First-principles data

Calculations on Be3 Ge1 Ru2(001) [P4/mmm] with PBEsol yield a surface energy of 1.91 J/m2.
Calculations on B3 Be1 Mn1(111) [Pmn2_1] (spin polarization neglected) with r2SCAN yield a surface energy of 2.76 J/m2.
With r²SCAN+rVV10, we obtain for As1 Cd4 In8 P15 Sn4(121) [Cm] a surface energy of 0.84 J/m2.
Calculations on the (100) surface of KNbSi2O7 [P4bm] with r2SCAN yield a surface energy of 1.28 J/m2.
Calculations on As3 Bi9 Sb4(01-12) [R-3m] with r²SCAN+rVV10 (remark: perhaps lowered by a distortion) yield a surface energy of 0.38 J/m2.
With r2SCAN, we obtain for Be5 C1 O5(010) [Cm] a surface energy of 1.74 J/m2.
With r2SCAN, we obtain for the (102) surface of anatase HfO2 [I41/amd] a surface energy of 1.36 J/m2.
Calculations on cubic antiperovskite Ca3BiN(211) with r2SCAN yield a surface energy of 1.02 J/m2.
With r²SCAN+U, we obtain for Cu1 K5 O4(10-4) [P-1] (remark: perhaps lowered by a distortion) a surface energy of 0.35 J/m2.
Calculations on Bi1 O9 V3(11-1) [C2/m] with r²SCAN+rVV10 yield a surface energy of 0.50 J/m2.
Calculations on Po2 Sb1 Te2(01-18) [R-3m] with r²SCAN+rVV10 yield a surface energy of 0.30 J/m2.
With r2SCAN, we obtain for the (01-15) surface of CaSc3O4 [R-3m] a surface energy of 0.96 J/m2.
Calculations on Fe9 Sn1(100) [P4/m] with r2SCAN yield a surface energy of 1.84 J/m2.
With r²SCAN+rVV10, we obtain for Cd2 I1 Sb1(110) [I-42d] (remark: perhaps lowered by a distortion) a surface energy of 0.30 J/m2.
With r2SCAN, we obtain for In1 Os4 Sc3(310) [Im-3m] a surface energy of 1.87 J/m2.
With r2SCAN, we obtain for B1 Sc2 Se1 Si1(10-14) [P6_3/mmc] a surface energy of 1.14 J/m2.
With r²SCAN+rVV10, we obtain for O6 Sb1 Sn2(210) [P4_2/mnm] a surface energy of 1.02 J/m2.
With r2SCAN, we obtain for the (013) surface of Fe2Zn [Immm] a surface energy of 1.93 J/m2.
With r²SCAN+rVV10, we obtain for Cs2 Ge1 Te3(11-2) [C2/m] a surface energy of 0.23 J/m2.
With r²SCAN+rVV10, we obtain for dysprosium fluorosulfide(001) [P4/nmm] a surface energy of 0.72 J/m2.
With r2SCAN, we obtain for Be5 Cd1 Se6(11-20) [P31m] a surface energy of 0.43 J/m2.
Calculations on the (111) surface of Ag2HgGeTeSe3 [Cm] with r²SCAN+rVV10 yield a surface energy of 0.39 J/m2.
Calculations on Mg1 Ru1 S4 Ti1(121) [Imma] with r2SCAN (remark: perhaps lowered by a distortion) yield a surface energy of 0.54 J/m2.
Calculations on Bi1 In3 Pb2 S8(001) [C2/m] (alternative termination) with r2SCAN (remark: may be polar) yield a surface energy of 0.55 J/m2.